Calculations on KCoSe2 in R3m, No. 160 with HSE06 yield a formation energy of -0.7 eV/atom. Calculations on KLiBe2P2 in P-3m1, No. 164 with HSE06 yield a calculated smallest direct gap of 2.535 eV. Calculations on AlP in P42/mnm, No. 136 (+1.5% uniaxial strain along [001]) with GFN1-xTB (tight binding) yield an energy relative to the unstrained cell of 1.553 meV/atom and a uniaxial stress, positive in tension of 1.446 GPa. With HSE06, we obtain for RuPt in P4/mmm a lowest optical phonon at the zone centre (negative if imaginary) of 165.1 cm⁻¹.